[HSE06+D3(BJ)//r2SCAN+rVV10] Rh_6 cluster adsorbed on a freestanding MoS₂ monolayer with a top-side S vacancy concentration of 1/16, lowest form found, unreacted with the surface (remark: the same calculation in r2SCAN+rVV10 missed its lab check; rests on an intact structure that is metastable against reacting with the surface; the program warned about an electronic state): per-atom atomization energy of the supported cluster, to free atoms and the bare surface = 3.70 eV
[ωB97M-V//PBE0-D3(BJ)] gaseous YF: multiplicity of the most stable spin state = 1
[r2SCAN-D4//ωB97X-D3(BJ)] electron-impact ion-pair formation from gas-phase CrOBr₂ giving CrBr₂⁺ and O⁻ (remark: not checked against measurements): thermochemical threshold at 0 K = 12.73 eV
[r2SCAN-D4/SMD//B3LYP-D4] the aqueous cleavage of the Si-Cl bond of Si(SiH3)3-Cl (a cluster model of silicon after a halogen's etch) by F⁻, 4 further explicit waters, etchant at 1 mol/L, associative path (remark: this method missed its lab check; the change with temperature is unreliable; rough, as its top isn't a saddle): log10 of the reaction rate per bond in 1/s from the Eyring equation at 80 °C with 1 M etchant = 6.6
[HSE06] interstitial H inside the layer in free-standing monolayer 2H-MoSe2 (remark: such values missed their lab check): E(+/0) - E_VBM = 1.21 eV, E_CBM - E(+/0) = 0.77 eV, charge-state transition energy E(+1/0) on the absolute vacuum scale = -4.51 eV, E(0/−) - E_VBM = 2.00 eV, E_CBM - E(0/−) = -0.02 eV, charge-state transition energy E(0/-1) on the absolute vacuum scale = -3.73 eV
[r2SCAN on r2SCAN+rVV10 geometries] (2×1)-reconstructed Si(100) surface with each dimer atom capped by one H, C atom (in C2H5O; bonded to 3 H and C) of reacted MeCHO (turned into C2H5O (with H from the slab, on Si)), coverage 0.85 per nm² (remark: other products may be lower): Bader charge on C in the ground state = 0.09 e, final-state Bader charge of C, including the core-hole charge = -1.09 e, Bader electrons gained by the adsorbate upon core-hole creation (overestimates the charge transfer) = 0.11
[PBEsol ΔSCF on r2SCAN+rVV10 geometries] bare Al(111) slab, C atom (in CF; bonded to F, and to 3 Al of the surface) of reacted CF2 (split into CF (on Al) and F (on Al)), coverage 0.91 per nm² (remark: its lab check passed, but had no case like this; other products may be lower): C 1s binding energy (referenced to the Fermi level, calibrated to one measured line) = 283.92 eV
[r2SCAN-D4//ωB97X-D3(BJ)] gas-phase dissociation SiH(NHtBu)2 → Si(NHtBu)2 + H (remark: not checked against measurements): BDE(0 K) = 1.90 eV
[LAK on r2SCAN geometries] a-In–Ga–Zn–O with cation ratio In:Ga:Zn = 1:2:1, In atom (neighbours O at 2.07, 2.09, 2.12 and 2.23 Å; nearest metal Ga at 2.87 Å; 1.93 Å from the defect) at an O vacancy (charge +1; the missing O was bonded to 1 In, 2 Ga and 1 Zn; nearest metals Ga at 1.8 Å, In at 1.9 Å, Ga at 2.1 Å, Zn at 2.5 Å and Zn at 3.5 Å) (remark: a learned potential made the glass; this form is never the stable one in HSE06): s-orbital spin population in the atom's PAW sphere = 0.039 electrons, l = 1 projected spin population in the atom's PAW augmentation sphere = 0.073 electrons, d-orbital spin population in the atom's PAW sphere = 0.015 electrons
[r2SCAN + SOC] Nb5Si3B (P63/mcm), r2SCAN structure: ⟨vF⟩ = 4.01 ×10⁵ m/s
[optB86b-vdW on r2SCAN geometries] TiC (Fm3̄m), W diffusion via vacancies, on Ti's site, paired with a vacancy of Ti, rich limits set by the pure elements or spontaneous vacancies, ignoring other compounds (remark: the same calculation in r2SCAN missed its lab check; a lower, disordered structure isn't counted; a lower path may be missing; diffusion in real samples may be far faster): activation energy for diffusion including vacancy formation in the titanium-rich limit = 10.59 eV, activation energy for diffusion including vacancy formation in the carbon-rich limit = 9.72 eV
[r2SCAN+rVV10] TiSi₂O₆ in non-crystalline form, reaction Ti-O + H2O → Ti-OH + H-O of one molecule with one Ti-O bond, at one 1.79 Å bond picked as typical, with the attacked Ti bonded to 4 O, and the leaving O to 1 Si and 1 Ti at an angle of 165° to the bond (remark: this method missed its lab check on reaction energies; a learned potential made the glass; other bonds change too; the search is unsure in glasses with a metal; the attacked bond doesn't fully break; counted from a lower form of the glass): ΔEr with respect to the isolated gas molecule and the empty glass host (exothermic if < 0) = -0.01 eV